Simulation summary

With rev-vdW-DF2, we obtain for the reaction RuH2(PF3)3* → RuH2(PF3)2* + PF3* on Ru/Si-terminated CsCl-type RuSi(110) a length of the breaking Ru-P bond in the transition state of 2.44 Å, a rigid-slab imaginary frequency at the first-order saddle point, given as a positive number of 40 cm⁻¹, a Bader charge on the adsorbate in the transition state (net) of -0.60 e and a zero-point vibrational energy correction to the forward reaction barrier of -0.06 eV. Calculations on Ru(PF<sub>2</sub>)<sub>2</sub>(PF<sub>3</sub>)<sub>2</sub>* → Ru(PF<sub>2</sub>)<sub>2</sub>(PF<sub>3</sub>)* + PF<sub>3</sub>* on Ru(0001) with rev-vdW-DF2 yield a length of the breaking Ru-P bond in the transition state of 2.90 Å, a rigid-slab imaginary frequency at the first-order saddle point, given as a positive number of 94 cm⁻¹, a Bader charge on the adsorbate in the transition state (net) of -0.44 e and a zero-point vibrational energy correction to the forward reaction barrier of -0.03 eV.